Computed values

Task: estimate the MACE-MPA-0 (machine-learned potential) result for Pb3ZrTi2O9 (P-3m1).
Answer: lowest optical phonon at the zone centre (negative if imaginary) -127.8 cm⁻¹

Q: What does DFT-PBE give for HCdOCl (P6$_3$mc)?
A: The static permittivity is 8.3.

Task: estimate the SCAN result for As (Pm-3m).
Answer: mean Fermi velocity 17.30 10⁵ m/s

Q: What does DFT-r2SCAN give for Pb$_2$ZrSnO$_6$ (P4/mmm) (remark: doubtful: it includes the strain energy of another functional's geometry)?
A: The energy of formation is -2.16 eV/atom.